Simulation summary

When Zr4CuAl intermetallic in P-6m2 is calculated with r2SCAN meta-GGA, the ΔHf is -0.2 eV per atom.
When Na2In3Ge in Cm is calculated with r2SCAN meta-GGA, the shear elastic modulus is 16 GPa and the E is 41 GPa.
When a (01-18) slab of yttrium nitride Y3N2 in R-3m is calculated with r2SCAN meta-GGA, the surface formation energy is 1.1 J/m^2.
We ran Meep, on r²SCAN with the gap of HSE06 on CsCdAsO4 in P21/m and found that its extinction ratio of the wire-grid polarizer at 193 nm is 7.1 dB and its wire-grid pass-axis transmission (193 nm) is 62 %.